Ba2CuMgFe2F14 in C2/c by r²SCAN+U → mean Bader charge on barium atoms 1.76 e, mean Bader charge on copper atoms 1.45 e, mean Bader charge on magnesium atoms 1.82 e, mean Bader charge on iron atoms 2.13 e, mean Bader charge on fluorine atoms -0.79 e